Relaxed structures from a DFT study of these cases:
- H2 adsorbed on amorphous MoO3 with 4.1 OH per nm² (a model of molybdenum's native oxide), carrying the product of O-H* + Ru(tmm)(CO)3 → O-Ru(CO)3(tmm·H)*
- the reaction Ru(CO)3(tmm·H)* + H2 → RuH(CO)3* + tmm·H2 on amorphous MoO3 with 4.1 OH per nm² (a model of molybdenum's native oxide), carrying the product of O-H* + Ru(tmm)(CO)3 → O-Ru(CO)3(tmm·H)*
- the reaction Ru(CO)3(tmm·H)* + H2 → Ru(CO)2(tmm·H)(H2)* + CO on amorphous MoO3 with 4.1 OH per nm² (a model of molybdenum's native oxide), carrying the product of O-H* + Ru(tmm)(CO)3 → O-Ru(CO)3(tmm·H)*
- the reaction Ru(CO)3(tmm·H)* + H2 → RuH(CO)3(tmm·H)* + H* (with that H on an atom that held the fragment) on amorphous MoO3 with 4.1 OH per nm² (a model of molybdenum's native oxide), carrying the product of O-H* + Ru(tmm)(CO)3 → O-Ru(CO)3(tmm·H)*

They can include metastable forms and reference structures, such as a clean host or a free molecule. Learned potentials proposed many of the starting structures, and made any amorphous part.

A slab (C6H14Mo24O77Ru), relaxed in r2SCAN+rVV10 with the first 43 atoms held:
122
Lattice="13 0 0 -6.5 11.2583 0 0 0 30" pbc="T T F"
O -2.15 4.494 6
O -0.95 9.185 7.228
O 8.567 1.091 7.396
Mo -2.117 4.834 7.626
O -1.539 6.527 7.747
O 6.435 5.624 7.984
O 9.152 5.327 8.115
O -0.499 4.086 8.322
O 10.257 3.019 8.43
O 5.812 8.746 8.506
O 2.169 2.164 8.592
O 3.189 4.625 8.637
Mo -1.074 8.255 8.609
O 0.763 7.199 8.722
Mo 8.962 1.84 8.828
O 2.924 8.847 8.979
O 7.749 3.328 9.081
Mo 7.602 5.463 9.164
O -2.623 8.65 9.317
O 4.824 2.537 9.488
Mo 2.947 3.269 9.6
O 0.022 9.267 9.84
O 9.829 0.616 9.915
O -0.38 1.605 9.936
O 7.693 7.056 9.885
Mo 1.635 8.255 9.87
Mo -0.29 3.282 9.985
O -5.095 9.765 10.029
O 7.378 1.193 10.089
Mo 6.277 8.704 10.109
O -2.503 11.09 10.23
Mo 6.331 2.698 10.397
O 1.331 3.843 10.587
O 6.424 4.612 10.554
O -1.199 6.78 10.633
O 5.244 7.024 10.683
O 5.21 9.742 10.908
Mo -3.538 9.984 10.949
O 9.081 5.018 10.977
O -1.529 3.874 11.064
O 2.178 7.141 11.236
O 3.85 4.557 11.278
O 2.118 9.838 11.312
O 3.03 2.052 11.449
Mo 9.021 0.252 11.622
O 9.072 2.454 11.707
Mo 4.91 5.76 11.884
O -2.701 8.597 11.973
O 5.966 2.443 12.055
Mo 9.674 4.041 12.279
Mo -1.505 7.235 12.257
O 7.191 8.268 12.311
O -4.084 10.904 12.35
O 10.321 0.203 12.664
O 7.528 0.513 12.844
O 0.163 7.73 12.771
O -2.139 5.753 12.939
O 0.836 2.042 13.027
Mo 2.733 1.696 13.128
O 6.128 5.121 13.088
O 3.916 6.658 13.075
Mo 1.948 7.037 13.214
O 11.097 3.091 13.506
O 4.559 0.735 13.618
O 8.619 4.401 13.622
O 1.47 5.542 13.821
O 3.32 3.08 13.878
Mo 6.282 1.174 13.984
Mo 7.091 8.395 14.046
Mo -0.535 2.261 14.269
O -1.872 8.041 14.43
O 2.192 8.135 14.502
O 5.677 9.289 14.507
O 6.572 2.86 14.623
O 7.143 6.73 14.823
O -4.498 9.154 14.77
O 11.963 0.731 14.949
O 2.126 0.761 14.896
Mo 6.731 4.76 14.901
H -2.25 10.764 14.938
H 2.857 9.531 14.993
O 6.578 0.237 15.344
O 3.25 10.372 15.342
O 0.048 3.246 15.53
O 5.308 4.935 15.743
H -0.824 4.724 15.824
O -2.472 10.401 15.822
H 8.495 6.885 15.852
O -1.546 5.364 16.019
Mo -2.475 8.395 16.003
O 7.987 4.671 16.217
O -3.639 6.865 16.324
Mo 4.835 10.418 16.281
Mo -4.408 11.056 16.405
O 10.159 3.006 16.539
O -6.127 10.657 16.648
Mo 9.89 4.666 16.761
O -1.209 8.13 17.055
O 4.846 8.92 17.059
O -3.846 9.313 17.378
O 10.832 0.261 17.543
O 2.448 0.899 17.618
O 7.443 1.932 17.637
H -4.565 8.767 17.713
C 8.24 1.314 18.161
H -0.61 2.145 18.369
O 9.92 4.91 18.434
H 2.341 10.166 18.468
H 0.116 0.599 18.857
H 2.948 9.865 18.966
Ru 9.569 0.379 19.197
C -0.357 1.509 19.217
H 10.502 3.091 19.577
H 0.373 2.047 19.829
C 11.463 1.233 20.092
C 10.415 2.186 20.167
H 5.49 10.441 20.438
C 8.415 0.32 20.633
C 4.767 11.217 20.659
H 9.852 2.3 21.086
O 7.707 0.272 21.532
H 4.235 11.105 21.596

A slab (C3H6Mo24O78Ru), relaxed in r2SCAN+rVV10 with the first 43 atoms held:
112
Lattice="13 0 0 -6.5 11.2583 0 0 0 30" pbc="T T F"
O -2.15 4.494 6
O -0.95 9.185 7.228
O 8.567 1.091 7.396
Mo -2.117 4.834 7.626
O -1.539 6.527 7.747
O 6.435 5.624 7.984
O 9.152 5.327 8.115
O -0.499 4.086 8.322
O 10.257 3.019 8.43
O 5.812 8.746 8.506
O 2.169 2.164 8.592
O 3.189 4.625 8.637
Mo -1.074 8.255 8.609
O 0.763 7.199 8.722
Mo 8.962 1.84 8.828
O 2.924 8.847 8.979
O 7.749 3.328 9.081
Mo 7.602 5.463 9.164
O -2.623 8.65 9.317
O 4.824 2.537 9.488
Mo 2.947 3.269 9.6
O 0.022 9.267 9.84
O 9.829 0.616 9.915
O -0.38 1.605 9.936
O 7.693 7.056 9.885
Mo 1.635 8.255 9.87
Mo -0.29 3.282 9.985
O -5.095 9.765 10.029
O 7.378 1.193 10.089
Mo 6.277 8.704 10.109
O -2.503 11.09 10.23
Mo 6.331 2.698 10.397
O 1.331 3.843 10.587
O 6.424 4.612 10.554
O -1.199 6.78 10.633
O 5.244 7.024 10.683
O 5.21 9.742 10.908
Mo -3.538 9.984 10.949
O 9.081 5.018 10.977
O -1.529 3.874 11.064
O 2.178 7.141 11.236
O 3.85 4.557 11.278
O 2.118 9.838 11.312
O 3.079 2.047 11.439
Mo 9.031 0.25 11.624
O 9.058 2.452 11.727
Mo 4.905 5.766 11.881
O -2.721 8.581 11.98
O 5.975 2.437 12.054
Mo 9.676 4.042 12.285
Mo -1.512 7.225 12.259
O -4.084 10.897 12.346
O 6.989 8.258 12.445
O 10.329 0.186 12.665
O 0.141 7.761 12.789
O 7.549 0.498 12.86
O -2.101 5.717 12.921
O 0.929 2.064 12.993
Mo 2.815 1.68 13.124
O 6.129 5.102 13.09
O 3.929 6.674 13.07
Mo 1.962 7.147 13.222
O 11.168 3.063 13.396
O 4.599 0.67 13.567
O 8.663 4.427 13.659
O 3.42 3.058 13.873
Mo 6.294 1.147 13.987
O 1.52 5.707 13.972
Mo -0.473 2.245 14.185
Mo 6.953 8.362 14.187
O 2.271 8.349 14.391
O -1.986 7.878 14.465
O 6.549 2.85 14.608
O 12.067 0.683 14.808
O -4.601 9.12 14.819
O 5.576 9.232 14.791
O 2.225 0.731 14.876
Mo 6.613 4.741 14.907
O 7.05 6.672 14.931
H -2.216 10.531 14.904
H 2.929 9.744 15.133
O 6.578 0.237 15.366
O 0.048 3.212 15.492
O 3.27 10.581 15.524
O 9.807 2.741 15.678
O 5.164 4.878 15.702
H -0.915 4.505 15.823
O -2.455 10.224 15.798
O -1.719 5.069 15.981
H 8.423 6.739 16.075
Mo -2.538 8.212 16.064
O 7.842 4.563 16.29
Mo 4.871 10.714 16.434
Mo -4.331 11.03 16.393
Mo 9.729 4.204 16.489
O -3.678 6.68 16.464
O -6.072 10.797 16.677
O -1.236 7.92 17.059
O 11.002 0.858 17.419
O -3.861 9.244 17.376
O 4.819 9.399 17.484
O 2.653 0.846 17.58
H -4.58 8.777 17.813
O 9.949 3.683 18.133
O 7.291 0.878 18.394
C 8.352 1.206 18.61
Ru 10.237 1.784 19.147
H -1.264 2.261 19.519
C 10.662 0.259 20.11
C 9.742 2.656 20.715
O 4.458 10.596 20.713
O 9.475 3.191 21.686

A slab (C7H12Mo24O78Ru), relaxed in r2SCAN+rVV10 with the first 43 atoms held:
122
Lattice="13 0 0 -6.5 11.2583 0 0 0 30" pbc="T T F"
O -2.15 4.494 6
O -0.95 9.185 7.228
O 8.567 1.091 7.396
Mo -2.117 4.834 7.626
O -1.539 6.527 7.747
O 6.435 5.624 7.984
O 9.152 5.327 8.115
O -0.499 4.086 8.322
O 10.257 3.019 8.43
O 5.812 8.746 8.506
O 2.169 2.164 8.592
O 3.189 4.625 8.637
Mo -1.074 8.255 8.609
O 0.763 7.199 8.722
Mo 8.962 1.84 8.828
O 2.924 8.847 8.979
O 7.749 3.328 9.081
Mo 7.602 5.463 9.164
O -2.623 8.65 9.317
O 4.824 2.537 9.488
Mo 2.947 3.269 9.6
O 0.022 9.267 9.84
O 9.829 0.616 9.915
O -0.38 1.605 9.936
O 7.693 7.056 9.885
Mo 1.635 8.255 9.87
Mo -0.29 3.282 9.985
O -5.095 9.765 10.029
O 7.378 1.193 10.089
Mo 6.277 8.704 10.109
O -2.503 11.09 10.23
Mo 6.331 2.698 10.397
O 1.331 3.843 10.587
O 6.424 4.612 10.554
O -1.199 6.78 10.633
O 5.244 7.024 10.683
O 5.21 9.742 10.908
Mo -3.538 9.984 10.949
O 9.081 5.018 10.977
O -1.529 3.874 11.064
O 2.178 7.141 11.236
O 3.85 4.557 11.278
O 2.118 9.838 11.312
O 3.027 2.053 11.449
Mo 9.022 0.251 11.622
O 9.072 2.454 11.707
Mo 4.91 5.76 11.884
O -2.7 8.598 11.974
O 5.966 2.443 12.055
Mo 9.673 4.041 12.279
Mo -1.503 7.237 12.257
O 7.197 8.266 12.309
O -4.084 10.903 12.35
O 10.321 0.202 12.665
O 7.528 0.514 12.842
O 0.164 7.732 12.771
O -2.138 5.756 12.941
O 0.832 2.036 13.03
Mo 2.731 1.696 13.129
O 6.126 5.12 13.089
O 3.915 6.658 13.075
Mo 1.947 7.034 13.214
O 11.098 3.092 13.506
O 4.556 0.738 13.616
O 8.62 4.402 13.621
O 1.467 5.537 13.814
O 3.314 3.082 13.878
Mo 6.28 1.175 13.981
Mo 7.093 8.396 14.044
Mo -0.538 2.259 14.272
O -1.869 8.045 14.434
O 2.19 8.125 14.508
O 5.681 9.297 14.496
O 6.57 2.859 14.624
O 7.138 6.732 14.823
O -4.495 9.153 14.771
O 2.127 0.761 14.9
Mo 6.728 4.761 14.904
H -2.249 10.765 14.946
O 11.953 0.732 14.958
H 2.854 9.514 14.998
O 6.575 0.234 15.339
O 3.249 10.358 15.343
O 0.049 3.245 15.529
O 5.305 4.933 15.747
H -0.819 4.726 15.831
O -2.473 10.403 15.829
H 8.494 6.884 15.854
O -1.542 5.364 16.026
Mo -2.476 8.396 16.006
O 7.986 4.672 16.217
O -3.639 6.863 16.323
Mo 4.833 10.413 16.279
Mo -4.41 11.057 16.408
O 10.157 3.006 16.53
O -6.13 10.659 16.645
Mo 9.891 4.665 16.76
O 4.865 8.908 17.042
O -1.213 8.13 17.061
O -3.851 9.312 17.379
O 10.817 0.243 17.55
O 2.441 0.899 17.623
O 7.434 1.945 17.556
H -4.572 8.766 17.712
C 8.225 1.335 18.095
H -0.535 2.06 18.422
O 9.918 4.9 18.435
O 2.012 8.78 18.555
C 2.408 9.826 18.747
H 0.068 0.457 18.891
Ru 9.507 0.359 19.176
C -0.348 1.389 19.261
H 10.604 3.097 19.598
H 0.404 1.86 19.902
C 11.435 1.178 20.104
C 10.46 2.189 20.17
H 5.346 10.352 20.438
C 8.33 0.397 20.61
C 4.654 11.158 20.65
H 9.841 2.298 21.053
O 7.611 0.407 21.499
H 4.131 11.075 21.596

A slab (C6H14Mo24O77Ru), relaxed in r2SCAN+rVV10 with the first 43 atoms held:
122
Lattice="13 0 0 -6.5 11.2583 0 0 0 30" pbc="T T F"
O -2.15 4.494 6
O -0.95 9.185 7.228
O 8.567 1.091 7.396
Mo -2.117 4.834 7.626
O -1.539 6.527 7.747
O 6.435 5.624 7.984
O 9.152 5.327 8.115
O -0.499 4.086 8.322
O 10.257 3.019 8.43
O 5.812 8.746 8.506
O 2.169 2.164 8.592
O 3.189 4.625 8.637
Mo -1.074 8.255 8.609
O 0.763 7.199 8.722
Mo 8.962 1.84 8.828
O 2.924 8.847 8.979
O 7.749 3.328 9.081
Mo 7.602 5.463 9.164
O -2.623 8.65 9.317
O 4.824 2.537 9.488
Mo 2.947 3.269 9.6
O 0.022 9.267 9.84
O 9.829 0.616 9.915
O -0.38 1.605 9.936
O 7.693 7.056 9.885
Mo 1.635 8.255 9.87
Mo -0.29 3.282 9.985
O -5.095 9.765 10.029
O 7.378 1.193 10.089
Mo 6.277 8.704 10.109
O -2.503 11.09 10.23
Mo 6.331 2.698 10.397
O 1.331 3.843 10.587
O 6.424 4.612 10.554
O -1.199 6.78 10.633
O 5.244 7.024 10.683
O 5.21 9.742 10.908
Mo -3.538 9.984 10.949
O 9.081 5.018 10.977
O -1.529 3.874 11.064
O 2.178 7.141 11.236
O 3.85 4.557 11.278
O 2.118 9.838 11.312
O 3.034 2.051 11.449
Mo 9.019 0.252 11.621
O 9.066 2.455 11.711
Mo 4.908 5.761 11.883
O -2.702 8.597 11.976
O 5.969 2.444 12.056
Mo 9.673 4.042 12.282
Mo -1.505 7.235 12.256
O 7.193 8.262 12.313
O -4.084 10.904 12.349
O 10.32 0.201 12.66
O 0.162 7.731 12.771
O 7.53 0.512 12.852
O -2.138 5.751 12.937
O 0.848 2.054 13.026
Mo 2.74 1.698 13.131
O 6.136 5.133 13.083
O 3.913 6.658 13.076
Mo 1.944 7.032 13.214
O 11.103 3.088 13.492
O 4.57 0.729 13.613
O 8.629 4.407 13.632
O 1.465 5.535 13.813
O 3.337 3.081 13.875
Mo 6.284 1.184 13.986
Mo 7.097 8.394 14.046
Mo -0.535 2.248 14.258
O -1.874 8.029 14.437
O 2.182 8.125 14.508
O 5.679 9.296 14.507
O 6.558 2.876 14.62
O 7.134 6.737 14.831
O -4.485 9.142 14.757
O 11.97 0.7 14.893
O 2.148 0.762 14.893
Mo 6.709 4.771 14.904
H -2.243 10.749 14.933
H 2.813 9.525 15.009
O 3.226 10.363 15.348
O 6.582 0.27 15.362
O 0.031 3.207 15.548
O 5.275 4.952 15.728
H -0.832 4.705 15.797
O -2.462 10.392 15.82
H 8.486 6.889 15.897
O -1.558 5.342 15.986
Mo -2.471 8.385 16.012
O 7.948 4.678 16.236
Mo 4.835 10.381 16.236
O -3.636 6.851 16.342
O 10.098 2.984 16.409
Mo -4.396 11.062 16.409
O -6.104 10.643 16.615
Mo 9.874 4.638 16.713
O 4.871 8.905 17.049
O -1.201 8.112 17.057
H 8.406 0.601 17.431
O -3.825 9.323 17.379
O 10.987 0.282 17.497
O 2.422 0.915 17.625
H -4.525 8.81 17.799
H 2.21 10.219 18.044
C 1.852 11.213 18.305
O 9.959 4.786 18.396
H -0.592 2.188 18.55
H -1.319 2.59 18.553
H 0.797 11.119 18.583
H 8.734 2.549 18.863
Ru 11.28 1.041 19.395
C 9.059 0.53 19.49
C 9.153 1.918 19.635
C 6.306 11.17 19.595
O -5.838 10.443 19.794
H 3.38 9.896 20.097
C 3.334 10.95 20.349
H 9.248 2.38 20.61
C 11.605 1.788 21.055
H 3.379 11.161 21.411
O -1.189 2.242 22.086
